Simulation summary

single free-standing layer of hexagonal BN, one impact of a neutral 5 eV F atom, incident along the normal, on a line that passes 0.71 Å from B at the top and 0.73 Å from N at the top, slab at 0 K by r2SCAN molecular dynamics (remark: one trajectory, not a mean) -> end-of-run kinetic energy of the non-escaping atoms at t = 238 fs 2.37 eV, potential energy change at the end of the simulation (238 fs) 1.74 eV, dissipated energy E_diss from damping that mimics the surrounding solid (end of run, 238 fs) 0.90 eV
bare TiN(100), one impact of a neutral 50 eV Ar atom, incident at 55° from the normal, on a line that passes 1.89 Å from N at the top and 1.72 Å from Ti 0.2 Å below the top, slab at 0 K by r2SCAN molecular dynamics (remark: one trajectory, not a mean) -> end-of-run kinetic energy of the non-escaping atoms at t = 247 fs 7.57 eV, potential energy change at the end of the simulation (247 fs) 10.17 eV, dissipated energy E_diss from damping that mimics the surrounding solid (end of run, 247 fs) 11.03 eV
H-Si(100)(2×1) with one Si-H bond on each dimer atom, one impact of a neutral 25 eV Ne atom, normal incidence, b = 1.92 Å and 0.14 Å to Si atoms at 1.2 Å and 2.5 Å below the top respectively, Ts = 0 K by r2SCAN molecular dynamics (remark: the slab is thin for this impact; one trajectory, not a mean) -> end-of-run kinetic energy of the non-escaping atoms at t = 285 fs 3.88 eV, potential energy change at the end of the simulation (285 fs) 13.03 eV, dissipated energy E_diss from damping that mimics the surrounding solid (end of run, 285 fs) 6.35 eV
reconstructed bare β-Si3N4(0001), one impact of a neutral 25 eV H atom, normal incidence, impact line 1.78 Å from a N atom 0.8 Å below the top and 0.46 Å from a Si atom 1.9 Å below the top, slab at 0 K by r2SCAN molecular dynamics (remark: one trajectory, not a mean) -> end-of-run kinetic energy of the non-escaping atoms at t = 85 fs 0.82 eV, potential energy change at the end of the simulation (85 fs) 0.66 eV, dissipated energy E_diss from damping that mimics the surrounding solid (end of run, 85 fs) 0.46 eV